First-principles data

We ran HSE06 on r2SCAN geometries on an In atom (neighbours O at 2.08, 2.11, 2.12, 2.13 and 2.19 Å; nearest metal Ga at 3.07 Å; 4.79 Å from the defect) at an O vacancy (charge +1; the missing O was bonded to 2 In and 1 Ga; nearest metals Ga at 1.6 Å, In at 2.0 Å, Zn at 3.2 Å, Zn at 3.3 Å and In at 3.3 Å) in amorphous InGaZnO_x (In/Ga/Zn molar ratio 5/1/6) (remark: not checked against measurements; a learned potential made the glass; this method's Ga and In couplings were 30 to 70% too small in two measured radicals; the isotropic part lacks core polarization; this form is never the stable one in HSE06) and found that its isotropic part of the ¹¹⁵In hyperfine tensor is 23.1 MHz, its ¹¹⁵In hyperfine coupling tensor principal component (smallest in magnitude) is 20.6 MHz, its second-strongest principal hyperfine coupling to the indium-115 nucleus is 20.9 MHz and its ¹¹⁵In hyperfine coupling tensor principal component (largest in magnitude) is 27.8 MHz.